{"compound": "low-density amorphous InGaZnO₄ (5.53 g/cm³)", "system": "O atom (bonded to 3 In; 3.96 Å from the defect) at interstitial H (charge -1; as a hydroxyl; nearest metals In at 2.5 Å, In at 2.7 Å, Ga at 2.9 Å, In at 3.0 Å and Ga at 3.0 Å)", "method": "HSE06 on r²SCAN geometries", "remark": "such values missed their lab check; a learned potential made the glass; it may ionize in a larger cell; metals trap two of the electrons, and in HSE06 such forms are almost never as stable as charge +1", "oxygen-17 quadrupolar coupling C_Q [MHz]": 5.01}